DFT results

1. silicon, interstitial iron atom (Fe_i), charge +1, spin 3/2, about C3v symmetry, nucleus: Si with 4 Si at 2.35 to 2.36 Å, 4.53 Å from the atom with the most spin, mean of 3 alike: HSE (remark: the isotropic part lacks core polarization) isotropic ²⁹Si hyperfine coupling a -2.25 MHz, axial ²⁹Si hyperfine coupling b (A∥ = a + 2b) -0.31 MHz
2. 4H-SiC [P63mc], F on C's site next to interstitial O, 4H polytype, charge 0, spin 1/2, on the quasi-cubic site of C, about Cs symmetry, nucleus: Si with 4 C at 1.87 to 1.90 Å, 3.06 Å from the atom with the most spin: HSE (remark: probably depends on the cell's size; the isotropic part lacks core polarization) isotropic ²⁹Si hyperfine coupling a -24.3 MHz, axial ²⁹Si hyperfine coupling b (A∥ = a + 2b) -1.90 MHz